Simulation summary

Crystal  Space group  Theory  Result
PtKSe<sub>2</sub>  I4/mmm  r2SCAN+rVV10  volumetric mass density 5.86 g/cm³; decomposition energy ΔE<sub>d</sub> (compound minus competing phases) 565 meV per atom; E<sub>coh</sub> per atom 3.38 eV/atom; electronic density of states at the Fermi level N(E<sub>F</sub>) 0.93 per eV per atom
Y3Si2  Cmmm  r2SCAN  volumetric mass density 4.36 g/cm³; decomposition energy ΔE<sub>d</sub> (compound minus competing phases) 137 meV per atom; E<sub>coh</sub> per atom 5.01 eV/atom; electronic density of states at the Fermi level N(E<sub>F</sub>) 0.58 per eV per atom
Pt<sub>9</sub>Nb<sub>2</sub>B<sub>4</sub>  P4/mmm  r2SCAN+rVV10  volumetric mass density 14.48 g/cm³; E<sub>coh</sub> per atom 6.55 eV/atom; electronic density of states at the Fermi level N(E<sub>F</sub>) 0.336 per eV per atom
Cu15Sb4SiTe20  I-4  r2SCAN  volumetric mass density 6.09 g/cm³; decomposition energy ΔE<sub>d</sub> (compound minus competing phases) 7 meV per atom; E<sub>coh</sub> per atom 3.07 eV/atom; electronic density of states at the Fermi level N(E<sub>F</sub>) 0.25 per eV per atom